Simulation summary

r2SCAN+rVV10 predicts that Ag3Te2Cl (space group P-1) has a formation energy of -0.21 eV/atom.
r²SCAN gives Sc3Rh2Ge3 (space group Cmcm) a formation energy of -0.98 eV/atom.
r²SCAN predicts that ScZrAu2Zn2 (space group P-3m1) has a formation energy of -0.59 eV/atom.
r²SCAN gives V12PdPt3 (space group Pmmm) a formation energy of -0.41 eV/atom.
r²SCAN gives ScTaRh2Bi2 (space group Pmn21) a formation energy of -0.60 eV/atom.
r²SCAN predicts that La2Mn2Cu15 (space group R-3m) has a formation energy of -0.09 eV/atom.
r2SCAN+rVV10 gives In2(C2O4)3·6H2O (space group P21/c) a formation energy of -1.24 eV/atom.
r2SCAN+rVV10 predicts that CuCl5 (space group P2/m) has a formation energy of -0.40 eV/atom.
r2SCAN+rVV10 predicts that La4BiSbAs2 (space group P2/m) has a formation energy of -1.60 eV/atom.
r²SCAN predicts that CoSi64 (space group P-43m) has a formation energy of 0.02 eV/atom.
r2SCAN+rVV10 predicts that K2Na3InCl6 (space group C2/m) has a formation energy of -1.97 eV/atom.
r²SCAN gives Ca3Pd8In (space group R3m) a formation energy of -0.64 eV/atom.
r²SCAN gives LiSnF5 (space group C2/c) a formation energy of -2.85 eV/atom.
r²SCAN gives LiBaAlAs2 (space group C2/m) a formation energy of -1.04 eV/atom.
r²SCAN predicts that ZnVO3F (space group P21/m) has a formation energy of -2.38 eV/atom.
r2SCAN+rVV10 predicts that Cs3AgMg2Br8 (space group P-3m1) has a formation energy of -1.66 eV/atom.